First-principles data

## Fe5PdNi6 (Immm)
SevenNet-l3i5 (machine-learned potential) results
G_VRH: 60.22 GPa
modulus of elasticity (Hill average): 163.5 GPa
ν_VRH: 0.358
speed of sound (longitudinal, polycrystalline): 5.555 km s⁻¹
v_t (polycrystal): 2.615 km s⁻¹
Θ_D (elastic): 387.1 K